Compound; Space group; System; Functional; Remark; Result
wurtzite AlN; P63mc; C on N's site next to Ge on Al's site, charge -1, spin 1/2, about Cs symmetry, nucleus: N with 3 Al at 1.85 to 1.87 Å and 1 Ge at 2.02 Å, 2.02 Å from the atom with the most spin, mean of 2 alike; HSE; this charge is never the stable one; "principal component of A(¹⁴N) with the smallest absolute value 64.1 MHz; principal component of A(¹⁴N) with the second-largest magnitude 64.3 MHz; largest-magnitude principal component of the nitrogen-14 hyperfine interaction 82.5 MHz; core-polarization correction to the ¹⁴N Fermi-contact hyperfine coupling -5.00 MHz"
reaction Hf(N(CH3)2)2Cp(NH)* → Hf(N(CH3)2)2CpN* + H* on Hf/N-terminated HfN(100); -; -; rev-vdW-DF2; this method puts whole depositions too far uphill; reaction energy for separately adsorbed reactants and products 0.43 eV
bare Ir(111); -; ordered monolayer of the amine C10H6F17N (R-NH2 → RNH2*, R = 1H,1H,2H,2H-perfluorodecyl), 3.14 molecules per nm², 2 per cell; rev-vdW-DF2; this kind of calculation missed its lab check; molecular layer thickness, taken as the vertical distance from the uncoated surface's top atom to the layer's top atom, H not counted 13.3 Å
α-cristobalite SiO2(101) with 4.9 single silanols per nm²; -; reaction O-H* + GeF4 → O-GeF3* + HF (first ligand exchange), 1.63 nm² cell; rev-vdW-DF2//r²SCAN+rVV10; not checked against measurements; "reactant adsorption energy (negative if bound) -0.47 eV; reaction energy from separated reactants to separated products -0.09 eV"
amorphous Ga-Zn-O with Ga:Zn = 1:2; -; O atom (bonded to 2 Ga and 1 Zn at 1.83 to 2.03 Å) (the higher in coupling of 2 such), sample 6, generated by quenching, no defect introduced; HSE06 on r²SCAN geometries; "such values missed their lab check; a learned potential made the glass"; C_Q (e²qQ/h) of ¹⁷O 6.15 MHz
WO2Cl(ads) → WO2(ads) + Cl(ads) on WSi2(112) (tetragonal, Si termination, O precoverage 12.9 nm⁻²); -; slab cell with a surface area of 1.24 nm²; rev-vdW-DF2; "this method puts whole depositions too far uphill; the surface itself rearranges; the layer rearranges into a higher form than its reference, and a lower one may exist; may include a further rebuilding of the surface"; reaction energy for separately adsorbed reactants and products 0.12 eV
ordered Hf0.5Zr0.5O2; Pc, #7; Sr_{Hf}-Sr_{Hf} complex, defect with net charge -2 in the polar orthorhombic polymorph, (001) planes occupied alternately by hafnium and zirconium; r²SCAN; such values missed their lab check, which had only other elements; initial-state chemical shift of the zirconium 3d binding energy for one atom 3.1 Å from the centre of the defect, referenced to the perfect lattice -0.71 eV
Al0.67Sc0.33N:Zn,O (layered hexagonal, planarity enforced, Zn = 2.08% of cations, O = 2.08% of anions); -; stress-free, Al31Sc16ZnN47O SQS supercell, one configuration; r²SCAN; not checked against measurements; energy difference from the wurtzite phase, E − E_wurtzite 84.4 meV per formula unit